Simulation summary

At the ωB97M-V/SMD//B3LYP-D4 level, the third transition state for Si–N bond breaking in silicon nitride wet etching by aqueous HF₂⁻ (cluster model Si(OH)₃-NHSiH₃) (4 further explicit waters, etchant at 1 mol/L, associative path; at this point: Si-N breaks) shows a Si-N Wiberg bond order (bond to the leaving group) of 0.21, an intrinsic atomic orbital charge on the central Si of 1.93 e and an intrinsic atomic orbital charge on the leaving N of -0.97 e. At the ωB97M-V/SMD//B3LYP-D4 level, the second transition state in the aqueous cleavage of the Si-N bond of SiF3-NHSiH3 (a cluster model of silicon nitride) by acid hydrolysis with H3O⁺ (2 further explicit waters, etchant at 1 mol/L, associative path; at this point: H transfer) shows a Si-N Wiberg bond order (bond to the leaving group) of 0.66, an intrinsic atomic orbital charge on the central Si of 2.02 e and an intrinsic atomic orbital charge on the leaving N of -1.09 e. According to ωB97M-V/SMD//B3LYP-D4, the intermediate in the aqueous cleavage of the Si-N bond of Si(NH2)2(OH)-N(SiH3)2 (a cluster model of silicon nitride) by water (helped by NH3) (3 further explicit waters, etchant at 1 mol/L, associative path; at this point: adduct) has a Si-N Wiberg bond order (bond to the leaving group) of 0.65, an intrinsic atomic orbital charge on the central Si of 1.75 e and an intrinsic atomic orbital charge on the leaving N of -1.33 e. At the ωB97M-V/SMD//B3LYP-D4 level, the fourth transition state in the aqueous cleavage of the Si-N bond of SiF3-NHCH3 (a cluster model of SiCN) by water (helped by H3PO4) (3 further explicit waters, etchant at 1 mol/L, associative path; at this point: Si-O breaks and H transfer) shows a Si-N Wiberg bond order (bond to the leaving group) of 0.47, an intrinsic atomic orbital charge on the central Si of 1.98 e and an intrinsic atomic orbital charge on the leaving N of -0.62 e.